Computed values

CdZnSe2 (P3m1), on the lattice of CdZnS2 | PBEsol+D3 | electron effective mass 0.10 m_0
monoclinic yttrium indium gallium nitride YInGaN3 (No. 12), at p = 6 GPa | LAK | electron effective mass 0.18 m_0
tetragonal CsRbCu2Hf2N4 (No. 121) | GGA-PBE (remark: doubtful: the gap is so narrow that the bands may be inverted) | electron effective mass 0.30 m_0
SnSi4Ge5 (I-4m2) | GFN1-xTB (tight binding) (remark: doubtful: the gap is so narrow that the bands may be inverted) | electron effective mass 0.24 m_0